Compound  Space group  Case  Method  Result
BaAgAs  P63/mmc  point defect V_Ba^×, at the Ba-rich extreme  r2SCAN+rVV10  defect formation energy (no ionic relaxation) 4.07 eV; ΔM_tot 0.0 Bohr magnetons
Sr2BiScO6  P21/c  self-trapped hole  r²SCAN  self-trapping energy EST 0.48 eV; energy level above the valence band maximum 1.38 eV; strain energy of the distorted lattice 0.90 eV; migration barrier 0.26 eV